We ran PBEsol+SOC on fluorite CdF$_2$ [Fm$\bar{3}$m] (uniaxial strain ε = -3% along [110]) and found that its average electron effective mass is 0.37 m_0. As measured, unstrained CdF2 (Fm-3m) has an electron mass of 0.4 m_e.

We ran rev-vdW-DF2 on Pb$_3$NbPO$_8$ [R3m] (with the lattice vectors of Pb$_3$VPO$_8$) and found that its average electron effective mass is 0.64 m_0.

We ran rVV10 on PbSc2Te4 [R-3m] (remark: doubtful) and found that its average electron effective mass is 1.66 m_0.

We ran GFN1-xTB (tight binding) on SnSi$_7$C$_8$ [P3m1] and found that its average electron effective mass is 0.74 m_0.

We ran LDA (VWN) on SrFBr [P4/nmm] (with the lattice vectors of SrFCl) and found that its average electron effective mass is 0.46 m_0.

When CuTaS$_3$ [Pnma] (-1.2% equibiaxial strain in (001)) is calculated with PW91 (remark: doubtful: the gap is so narrow that the bands may be inverted), the average electron effective mass is 0.71 m_0.

We ran PBE+D3(BJ) on Ga$_5$Al$_3$Se$_8$ [P3m1] and found that its average electron effective mass is 0.49 m_0.

We ran PBE+D3(BJ) on AgH4GaO4 [P2/m] (remark: doubtful: the differences between the cells may be largely numerical noise or rounding) and found that its average electron effective mass is 0.37 m_0.

We ran PBE on Na$_3$BiSe$_3$ [P2$_1$3] (at 2 gigapascals) and found that its average electron effective mass is 0.85 m_0.

When GaAlAsSb [P3m1] is calculated with PBE+D3 (remark: doubtful: the gap is so narrow that the bands may be inverted), the average electron effective mass is 0.07 m_0.

We ran PBE on ScNbO$_4$ [P$\bar{4}$m2] (remark: doubtful) and found that its average electron effective mass is 0.61 m_0.

When LaYAl$_2$O$_6$ [I$\bar{4}$2m] is calculated with AM05, the average electron effective mass is 0.63 m_0.

We ran PBE on In$_2$AlP$_2$As [P3m1] and found that its average electron effective mass is 0.06 m_0.

When a two-dimensional crystal of In$_2$GaSb$_3$S$_9$ is calculated with PBEsol, the average electron effective mass is 0.18 m_0.

We ran r2SCAN on Pb$_2$HfTiO$_6$ [Pmm2] (remark: doubtful) and found that its average electron effective mass is 1.25 m_0.

When zinc-blende SiGe [F$\bar{4}$3m] (uniaxial strain ε = -2% along [111]) is calculated with PBEsol (remark: doubtful: the gap is so narrow that the bands may be inverted), the average electron effective mass is 0.27 m_0.

When YGaAl$_2$N$_4$ [C2/m] (uniaxial strain ε = -0.5% along [100]) is calculated with PBEsol, the average electron effective mass is 0.44 m_0.

We ran r2SCAN on ScGa$_2$AlO$_6$ [R3] and found that its average electron effective mass is 0.39 m_0.

When Zn5Ge3O8 [Cm] (at 1 GPa) is calculated with rev-vdW-DF2 (remark: doubtful: the gap is so narrow that the bands may be inverted), the average electron effective mass is 0.20 m_0.

When MgSO4 [Cmcm] (-1.5% uniaxial strain along [010]) is calculated with PBEsol, the average electron effective mass is 0.50 m_0.

We ran r2SCAN on CdSeO4 [F-43m] (at 1.5 GPa) and found that its average electron effective mass is 0.38 m_0.

When a 2D sheet of GeBiSbTe4 (+0.5% biaxial strain in its plane) is calculated with WC, the average electron effective mass is 0.09 m_0.

We ran PBE on CdS [P6$_3$mc] (at 3 gigapascals) and found that its average electron effective mass is 0.13 m_0. When CdS (wurtzite, zincblende) at ambient pressure is measured, the electron mass is 0.21 m_e (300 K).

When CsCdF2I [Pmmm] (-0.5% biaxial strain in the (001) plane) is calculated with PBEsol, the average electron effective mass is 0.35 m_0.